Computed values

near-interface N dangling bond with two Si back bonds for Si<sub>3</sub>N<sub>4</sub> on polar-oriented GaN, 1.8 Å into the amorphous Si3N4 from interface 2, the N face, (000-1), of GaN against Si3N4, total charge 0, reaction: among the atoms of N• + H2, a step that breaks N-H and N-H and forms N-H
functional: r²SCAN + harmonic transition-state theory
remark: one path at one site in one model; a more direct path may be much lower; more than one step, with one saddle converged; the products have a lower arrangement; only H's modes are counted; no tunnelling; not checked against measurements
kinetic isotope effect on the reverse rate constant, k<sub>H</sub>/k<sub>D</sub>, at 125 °C: 1.2
kinetic isotope effect on the reverse rate constant, k<sub>H</sub>/k<sub>D</sub>, at 400 °C: 1.3

regular Ga-O bond near the interface of amorphous Al2O3 on β-Ga2O3(-201), 1.8 Å into the β-Ga2O3 from interface 1, total charge 0, reaction: Ga-O + H2 → Ga-H + H-O
functional: r²SCAN + harmonic transition-state theory
remark: one path at one site in one model; an end point may not be fully relaxed; the products have a lower arrangement; only H's modes are counted; no tunnelling; not checked against measurements
kinetic isotope effect on the reverse rate constant, k<sub>H</sub>/k<sub>D</sub>, at 125 °C: 2.0
kinetic isotope effect on the reverse rate constant, k<sub>H</sub>/k<sub>D</sub>, at 400 °C: 1.6

regular network O atom close to the interface of amorphous Al<sub>2</sub>O<sub>3</sub> on amorphous In<sub>3</sub>GaZn<sub>2</sub>O<sub>8</sub>, 3.2 Å into the amorphous Al2O3 from interface 2, total charge +1, reaction: O-H → H on another O, sought towards the channel's middle
functional: r²SCAN + harmonic transition-state theory
remark: one path at one site in one model; the bonds that change differ from those named; the products have a lower arrangement; only H's modes are counted, with one too many at the saddle; no tunnelling; not checked against measurements
kinetic isotope effect on the reverse rate constant, k<sub>H</sub>/k<sub>D</sub>, at 125 °C: 0.9
kinetic isotope effect on the reverse rate constant, k<sub>H</sub>/k<sub>D</sub>, at 400 °C: 0.9

Si dangling bond with three Si back-bonds near the SiO<sub>2</sub>/Si<sub>0.75</sub>Ge<sub>0.25</sub>(001) interface, the Si<sub>0.75</sub>Ge<sub>0.25</sub> strained to Si, 0.8 Å into the Si0.75Ge0.25 from interface 2, total charge +1, reaction: Si-H → bare Si + H in a nearby bond
functional: r²SCAN + harmonic transition-state theory
remark: one path at one site in one model; the products have a lower arrangement; only H's modes are counted; no tunnelling; the same calculation in HSE06 missed its lab check
kinetic isotope effect on the reverse rate constant, k<sub>H</sub>/k<sub>D</sub>, at 125 °C: 1.8
kinetic isotope effect on the reverse rate constant, k<sub>H</sub>/k<sub>D</sub>, at 400 °C: 1.6

a Si dangling bond (backed by one Ge, one O and one Si) near the interface of HfO2/SiO2 on Si0.75Ge0.25(001) strained to Si, 0.6 Å into the Si0.75Ge0.25 from interface 1, the upper (001) face of Si0.75Ge0.25 against SiO2, total charge 0, reaction: Si-H → bare Si + H on a nearby anion
functional: r²SCAN + harmonic transition-state theory
remark: one path at one site in one model; the products have a lower arrangement; only H's modes are counted; no tunnelling; the same calculation in HSE06 missed its lab check
kinetic isotope effect on the reverse rate constant, k<sub>H</sub>/k<sub>D</sub>, at 125 °C: 1.3
kinetic isotope effect on the reverse rate constant, k<sub>H</sub>/k<sub>D</sub>, at 400 °C: 1.3

a Si dangling bond (backed by two C and one N) near the interface of nitrided SiO2 on 4H-SiC(11-20), 0.6 Å into the 4H-SiC from interface 2, total charge +1, reaction: Si-H → bare Si + H in a nearby bond
functional: r²SCAN + harmonic transition-state theory
remark: one path at one site in one model; an end point may not be fully relaxed; only H's modes are counted; no tunnelling; the same calculation in HSE06 missed its lab check
kinetic isotope effect on the reverse rate constant, k<sub>H</sub>/k<sub>D</sub>, at 125 °C: 2.6
kinetic isotope effect on the reverse rate constant, k<sub>H</sub>/k<sub>D</sub>, at 400 °C: 1.9

an O vacancy near the interface of amorphous HfO2 on amorphous In3GaZn2O8, 2.8 Å into the amorphous In3GaZn2O8 from interface 2, total charge +1, reaction: H in the O vacancy → the vacancy + H on a nearby anion
functional: r²SCAN + harmonic transition-state theory
remark: one path at one site in one model; the products have a lower arrangement; only H's modes are counted; no tunnelling; not checked against measurements
kinetic isotope effect on the reverse rate constant, k<sub>H</sub>/k<sub>D</sub>, at 125 °C: 5.8
kinetic isotope effect on the reverse rate constant, k<sub>H</sub>/k<sub>D</sub>, at 400 °C: 2.9

near-interfacial V_O in an amorphous Y<sub>2</sub>O<sub>3</sub>/SiO<sub>2</sub> bilayer, both layers amorphous, 0.7 Å into the amorphous Y2O3 from interface 1, total charge +1, reaction: H in the O vacancy → the vacancy + H on a nearby anion
functional: r²SCAN + harmonic transition-state theory
remark: one path at one site in one model; the products have a lower arrangement; only H's modes are counted; no tunnelling; not checked against measurements
kinetic isotope effect on the reverse rate constant, k<sub>H</sub>/k<sub>D</sub>, at 125 °C: 3.9
kinetic isotope effect on the reverse rate constant, k<sub>H</sub>/k<sub>D</sub>, at 400 °C: 2.4

Si<sub>4</sub>O<sub>5</sub>N<sub>2</sub> on a Si(001) substrate, Si dangling bond (backed by three Si, a model of the Pb1 centre) near the interface, 1.0 Å into the Si from interface 2, total charge -1, reaction: Si-H → bare Si + H in a nearby bond
functional: r²SCAN + harmonic transition-state theory
remark: one path at one site in one model; the products have a lower arrangement; a carrier stays in the bands, so the reacting atoms have another charge; only H's modes are counted, with one too many at the saddle; no tunnelling; the same calculation in HSE06 missed its lab check
kinetic isotope effect on the reverse rate constant, k<sub>H</sub>/k<sub>D</sub>, at 125 °C: 1.4
kinetic isotope effect on the reverse rate constant, k<sub>H</sub>/k<sub>D</sub>, at 400 °C: 1.2

O-vacancy defect near the SiO<sub>2</sub>/Si(001) interface, structure 2, 1.4 Å into the Si from interface 1, total charge 0, reaction: Si-Si + H2 → Si-H + H-Si
functional: r²SCAN + harmonic transition-state theory
remark: one path at one site in one model; may include a change elsewhere in the stack; only H's modes are counted; no tunnelling; not checked against measurements
kinetic isotope effect on the reverse rate constant, k<sub>H</sub>/k<sub>D</sub>, at 125 °C: 2.7
kinetic isotope effect on the reverse rate constant, k<sub>H</sub>/k<sub>D</sub>, at 400 °C: 1.9

regular network O atom close to the interface of amorphous Al<sub>2</sub>O<sub>3</sub> on amorphous InGaZnO<sub>4</sub>, 5.1 Å into the amorphous Al2O3 from interface 2, total charge +1, reaction: O-H → H on another O, sought towards the channel's middle
functional: r²SCAN + harmonic transition-state theory
remark: one path at one site in one model; only H's modes are counted, with one too many at the saddle; no tunnelling; not checked against measurements
kinetic isotope effect on the reverse rate constant, k<sub>H</sub>/k<sub>D</sub>, at 125 °C: 2.2
kinetic isotope effect on the reverse rate constant, k<sub>H</sub>/k<sub>D</sub>, at 400 °C: 1.6

an O vacancy near the interface of amorphous HfO2 on amorphous SiO2, 5.5 Å into the amorphous HfO2 from interface 1, total charge +2, reaction: H in the O vacancy + H on a nearby anion → the vacancy + H2
functional: r²SCAN + harmonic transition-state theory
remark: one path at one site in one model; the products have a lower arrangement; only H's modes are counted; no tunnelling; not checked against measurements
kinetic isotope effect on the reverse rate constant, k<sub>H</sub>/k<sub>D</sub>, at 125 °C: 1.9
kinetic isotope effect on the reverse rate constant, k<sub>H</sub>/k<sub>D</sub>, at 400 °C: 1.8

regular network O atom close to the interface of amorphous Al<sub>2</sub>O<sub>3</sub> on amorphous InGaZn<sub>4</sub>O<sub>7</sub>, 0.7 Å into the amorphous Al2O3 from interface 1, total charge +1, reaction: O-H → H on another O, sought towards the channel's middle
functional: r²SCAN + harmonic transition-state theory
remark: one path at one site in one model; only H's modes are counted; no tunnelling; not checked against measurements
kinetic isotope effect on the reverse rate constant, k<sub>H</sub>/k<sub>D</sub>, at 125 °C: 3.4
kinetic isotope effect on the reverse rate constant, k<sub>H</sub>/k<sub>D</sub>, at 400 °C: 2.2

Ga dangling bond with two As and one O back-bond near the Al<sub>2</sub>O<sub>3</sub>/cation-terminated In<sub>0.5</sub>Ga<sub>0.5</sub>As(001) interface, 0.5 Å into the In0.5Ga0.5As from interface 2, the lower cation-terminated (001) face of In0.5Ga0.5As against Al2O3, total charge 0, reaction: among the atoms of Ga• + HF, a step that breaks In-As, In-F, Al-O and O-H and forms Ga-F, In-H and Al-F
functional: r²SCAN + harmonic transition-state theory
remark: one path at one site in one model; a more direct path may be much lower; the products have a lower arrangement; only H's modes are counted, with one too many at the saddle; no tunnelling; not checked against measurements
kinetic isotope effect on the reverse rate constant, k<sub>H</sub>/k<sub>D</sub>, at 125 °C: 1.4
kinetic isotope effect on the reverse rate constant, k<sub>H</sub>/k<sub>D</sub>, at 400 °C: 1.2

As_2O≡Ga• centre near the interface of Al<sub>2</sub>O<sub>3</sub> on Ga-terminated GaAs(001), 0.5 Å into the GaAs from interface 2, the lower cation-terminated (001) face of GaAs against Al2O3, total charge 0, reaction: Ga• + NH3 → Ga-NH2 + H
functional: r²SCAN + harmonic transition-state theory
remark: one path at one site in one model; the released atom ends up bonded, not free; only H's modes are counted; no tunnelling; not checked against measurements
kinetic isotope effect on the reverse rate constant, k<sub>H</sub>/k<sub>D</sub>, at 125 °C: 1.7
kinetic isotope effect on the reverse rate constant, k<sub>H</sub>/k<sub>D</sub>, at 400 °C: 1.5

an O vacancy near the interface of amorphous SiO2 on amorphous InGaZnO4 (model 2), 3.2 Å into the amorphous InGaZnO4 from interface 1, total charge +2, reaction: H in the O vacancy + H on a nearby anion → the vacancy + H2
functional: r²SCAN + harmonic transition-state theory
remark: one path at one site in one model; the products have a lower arrangement; the end differs between HSE06 and r2SCAN; only H's modes are counted, with one too many at the saddle; no tunnelling; not checked against measurements
kinetic isotope effect on the reverse rate constant, k<sub>H</sub>/k<sub>D</sub>, at 125 °C: 1.0
kinetic isotope effect on the reverse rate constant, k<sub>H</sub>/k<sub>D</sub>, at 400 °C: 1.0

a Ge dangling bond (backed by three Ge) near the interface of GeO2 on Ge(001), 1.5 Å into the Ge from interface 2, total charge 0, reaction: Ge• + HF → Ge-F + H
functional: r²SCAN + harmonic transition-state theory
remark: one path at one site in one model; the released atom ends up bonded, not free; more than one step, with one saddle converged; only H's modes are counted, with one too many at the saddle; no tunnelling; not checked against measurements
kinetic isotope effect on the reverse rate constant, k<sub>H</sub>/k<sub>D</sub>, at 125 °C: 0.8
kinetic isotope effect on the reverse rate constant, k<sub>H</sub>/k<sub>D</sub>, at 400 °C: 0.9

an O vacancy near the interface of amorphous Al2O3 on amorphous InGa3Zn2O8, 2.3 Å into the amorphous InGa3Zn2O8 from interface 2, total charge +1, reaction: H in the O vacancy → the vacancy + H on a nearby anion
functional: r²SCAN + harmonic transition-state theory
remark: one path at one site in one model; the products have a lower arrangement; only H's modes are counted; no tunnelling; not checked against measurements
kinetic isotope effect on the reverse rate constant, k<sub>H</sub>/k<sub>D</sub>, at 125 °C: 5.9
kinetic isotope effect on the reverse rate constant, k<sub>H</sub>/k<sub>D</sub>, at 400 °C: 2.9

near-interfacial V_O in an amorphous HfO<sub>2</sub>/InGaZn<sub>4</sub>O<sub>7</sub> bilayer, both layers amorphous, 2.7 Å into the amorphous InGaZn4O7 from interface 1, total charge +1, reaction: H in the O vacancy → the vacancy + H on a nearby anion
functional: r²SCAN + harmonic transition-state theory
remark: one path at one site in one model; only H's modes are counted; no tunnelling; not checked against measurements
kinetic isotope effect on the reverse rate constant, k<sub>H</sub>/k<sub>D</sub>, at 125 °C: 4.7
kinetic isotope effect on the reverse rate constant, k<sub>H</sub>/k<sub>D</sub>, at 400 °C: 2.6

near-interfacial V_O in an amorphous HfO<sub>2</sub>/InGa<sub>3</sub>Zn<sub>2</sub>O<sub>8</sub> bilayer, both layers amorphous, 2.0 Å into the amorphous HfO2 from interface 1, total charge +1, reaction: H in the O vacancy → the vacancy + H on a nearby anion
functional: r²SCAN + harmonic transition-state theory
remark: one path at one site in one model; may include a change elsewhere in the stack; the products have a lower arrangement; only H's modes are counted; no tunnelling; not checked against measurements
kinetic isotope effect on the reverse rate constant, k<sub>H</sub>/k<sub>D</sub>, at 125 °C: 4.0
kinetic isotope effect on the reverse rate constant, k<sub>H</sub>/k<sub>D</sub>, at 400 °C: 2.4

Si DB with N_2O backbonding near the Si<sub>2</sub>N<sub>2</sub>O/Si(001) interface, 3.4 Å into the amorphous Si2N2O from interface 2, total charge 0, reaction: Si• + NH3 → Si-NH2 + H
functional: r²SCAN + harmonic transition-state theory
remark: one path at one site in one model; the bonds that change differ from those named; the released atom ends up bonded, not free; only H's modes are counted; no tunnelling; not checked against measurements
kinetic isotope effect on the reverse rate constant, k<sub>H</sub>/k<sub>D</sub>, at 125 °C: 2.6
kinetic isotope effect on the reverse rate constant, k<sub>H</sub>/k<sub>D</sub>, at 400 °C: 1.8

near-interfacial V_O in an amorphous HfO<sub>2</sub>/Al<sub>2</sub>O<sub>3</sub> bilayer, both layers amorphous, 0.9 Å into the amorphous Al2O3 from interface 1, total charge +2, reaction: H in the O vacancy + H on a nearby anion → the vacancy + H2
functional: r²SCAN + harmonic transition-state theory
remark: one path at one site in one model; only H's modes are counted, with one too many at the saddle; no tunnelling; not checked against measurements
kinetic isotope effect on the reverse rate constant, k<sub>H</sub>/k<sub>D</sub>, at 125 °C: 0.9
kinetic isotope effect on the reverse rate constant, k<sub>H</sub>/k<sub>D</sub>, at 400 °C: 1.1

In dangling bond (back-bonded to two P and one O) near the Al<sub>2</sub>O<sub>3</sub>/In-terminated InP(001) interface, 0.4 Å into the InP from interface 2, the lower cation-terminated (001) face of InP against Al2O3, total charge 0, reaction: In• + H2O → In-OH + H
functional: r²SCAN + harmonic transition-state theory
remark: one path at one site in one model; the released atom ends up bonded, not free; the products have a lower arrangement; only H's modes are counted; no tunnelling; not checked against measurements
kinetic isotope effect on the reverse rate constant, k<sub>H</sub>/k<sub>D</sub>, at 125 °C: 2.2
kinetic isotope effect on the reverse rate constant, k<sub>H</sub>/k<sub>D</sub>, at 400 °C: 1.7